{"compound": "Si₄₆N₃₂C₂₆H₂₈ model of a-SiCN:H at 21 at% H", "system": "reaction Si-C + H2 → Si-H + H-C of one molecule with one Si-C bond, in the product, for one typical 1.96 Å Si–C bond, with the attacked Si bonded to 3 N and 1 C and the leaving C to 4 Si at 111°, 122° and 127° to the bond", "method": "r²SCAN+rVV10", "remark": "the glass is a bond-switching model", "distance from the attacked Si to the leaving C [Å]": 3.14, "distance from the attacked Si to the molecule's attacking H [Å]": 1.44, "distance from the molecule's attacking H to the transferred H [Å]": 1.63, "distance from the leaving C to the transferred H [Å]": 1.08}
{"compound": "hydrogen-free silicon oxycarbide glass with 9 atomic percent carbon (simulated as Si₄₂C₁₀O₆₄)", "system": "reaction Si-C + CH3OH → Si-OCH3 + H-C of one molecule with one Si-C bond, at one 1.95 Å bond picked as typical, with the attacked Si bonded to 2 O and 2 C, and the leaving C to 4 Si at angles of 96°, 103° and 127° to the bond, with the molecule beside it, before it reacts", "method": "r²SCAN+rVV10", "remark": "the glass is a bond-switching model", "distance from the attacked Si to the leaving C [Å]": 1.95, "distance from the attacked Si to the molecule's O [Å]": 5.31, "distance from the molecule's O to the transferred H [Å]": 0.97, "distance from the leaving C to the transferred H [Å]": 6.15}